Formula, Space group, lab value, Method, Calculated band gap including spin-orbit coupling [eV]
rhombohedral AuSe2Sn, R-3m, -, r2SCAN, 0.00
tetragonal Au2CaSc, P4/mmm, -, r2SCAN, 0.00
Co3CuSb12, R-3, -, HSE06, 0.00
rhombohedral HgI2Y2, R-3m, -, HSE06, 0.00
tetragonal Fe4Ir5Rh4, I4/m, -, r2SCAN, 0.00
SrLaPt2, P21/m, -, r2SCAN, 0.00
orthorhombic Ag3Pd3Pt2, Immm, -, r2SCAN, 0.00
Ba3Sr2Au4, C2/m, -, r2SCAN, 0.00
tetragonal AgAu2Ca3, P4/mmm, -, r2SCAN, 0.00
Hf3TaC4, Cmmm, -, r2SCAN, 0.00
hexagonal Pt3Sc3Zn2, P63/mcm, -, r2SCAN, 0.00
monoclinic I4Ra4Rh, C2/m, -, r2SCAN+rVV10, 0.00
monoclinic Sc4SeSiTe2, P2/m, -, HSE06, 0.00
tetragonal CdGePo4Tl2, I-42m, -, r2SCAN+rVV10, 0.00
monoclinic Ag3BiSe4, C2/m, -, HSE06, 0.00
La4Bi2SbTe, P2/m, -, r2SCAN+rVV10, 0.00
tetragonal IrRh3, I4/mmm, -, r2SCAN, 0.00
eta-CFe3W3, -, -, r2SCAN, 0.00
monoclinic tungsten telluride, C2/m, "WTe2 (1T'): band gap 0.06 eV (monolayer, film, epitaxial, approximate, spin-orbit gap, STS and ARPES)", HSE06, 0.08
hexagonal PtRu3, P-6m2, -, r2SCAN, 0.00
Y5Ru2Sb, I4/mcm, -, r2SCAN, 0.00
Co3Sn4, C2/m, -, r2SCAN, 0.00
orthorhombic LaRhSn2, Cmcm, -, r2SCAN, 0.00
orthorhombic IrSn6Y2, Cmmm, -, r2SCAN, 0.00